Computed values

We ran r²SCAN with HSE06's shift on amorphous Hf65Si35 oxynitride with 43% N (remark: a learned potential made the glass) and found that its calculated Tauc gap is 3.79 eV and its refractive index at 633 nm is 2.207. We ran r2SCAN meta-GGA on amorphous HfO$_{2}$-La$_{2}$O$_{3}$-TiO$_{2}$-Al$_{2}$O$_{3}$ (molar ratio 47.1:20.3:22.2:10.5) (remark: a learned potential made the glass) and found that its static dielectric constant is 21.7. When amorphous In$_{2}$O$_{3}$-SnO$_{2}$-Al$_{2}$O$_{3}$-GeO$_{2}$ (molar ratio 20.5:39.7:16.4:23.3) is calculated with r²SCAN with HSE06's shift (remark: a learned potential made the glass), the refractive index at 633 nm is 1.937. When amorphous Sb40Te45S15 is calculated with r²SCAN+rVV10 (remark: a learned potential made the glass), the density is 5.490 g/cm³, the Young's modulus is 19.5 GPa, the mean coordination is 2.57, the mean bond length is 2.805 Å and the formation energy is -0.0481 eV/atom. When amorphous C35Si31H18N16 at 2.638 g/cm³ is calculated with r²SCAN+rVV10 (remark: a learned potential made the glass), the Young's modulus is 219 GPa, the mean coordination is 3.70, the mean bond length is 1.790 Å, the formation energy is -0.137 eV/atom and the pressure is 2.4 GPa. We ran r2SCAN meta-GGA on amorphous HfO$_{2}$-Al$_{2}$O$_{3}$ (molar ratio 96.9:3.1) (remark: a learned potential made the glass) and found that its static dielectric constant is 17.6. When amorphous Co$_{90}$Y$_{10}$ is calculated with r2SCAN meta-GGA (remark: a learned potential made the glass), the density is 8.106 g/cm³, the mean bond length is 2.610 Å and the formation energy is 0.0528 eV/atom. We ran r2SCAN meta-GGA on amorphous In$_{2}$O$_{3}$-ZnO-WO$_{3}$ (molar ratio 44.9:30.4:24.6) (remark: a learned potential made the glass) and found that its static dielectric constant is 15.8. We ran r²SCAN with HSE06's shift on amorphous ZrO$_{2}$-BaO (molar ratio 60:40) (remark: a learned potential made the glass) and found that its calculated Tauc gap is 5.28 eV and its refractive index at 633 nm is 1.996. We ran r²SCAN+rVV10 on amorphous Ti47La20Al18Nb15 oxide (remark: a learned potential made the glass) and found that its density is 4.484 g/cm³, its Young's modulus is 102 GPa, its mean coordination of the cations is 5.87, its mean bond length is 2.082 Å and its formation energy is -3.34 eV/atom. We ran r²SCAN+rVV10 on amorphous Si79Sr21 oxynitride with 19% N (remark: a learned potential made the glass) and found that its density is 2.984 g/cm³, its Young's modulus is 86.7 GPa, its mean coordination of the cations is 4.57, its mean bond length is 1.949 Å and its formation energy is -2.66 eV/atom. We ran r²SCAN+rVV10 on amorphous Al51Zr30La19 oxide (remark: a learned potential made the glass) and found that its density is 4.642 g/cm³, its Young's modulus is 116 GPa, its mean coordination of the cations is 5.51, its mean bond length is 2.087 Å and its formation energy is -3.47 eV/atom. When amorphous As22Sb21Te34Se23 is calculated with r²SCAN with HSE06's shift (remark: a learned potential made the glass), the refractive index at 1550 nm is 4.224. When amorphous Se$_{51}$Si$_{24}$As$_{15}$Sb$_{10}$ is calculated with r²SCAN with HSE06's shift (remark: a learned potential made the glass), the refractive index at 1550 nm is 2.615. When amorphous Se$_{64.5}$Ge$_{22.5}$Sb$_{13}$ is calculated with a learned potential, the density is 4.372 g/cm³, the number density is 31.68 atoms/nm³ and the mean coordination is 2.617. When amorphous Al65Ti19Hf16 oxide is calculated with r²SCAN with HSE06's shift (remark: a learned potential made the glass), the calculated Tauc gap is 4.29 eV and the refractive index at 633 nm is 1.919.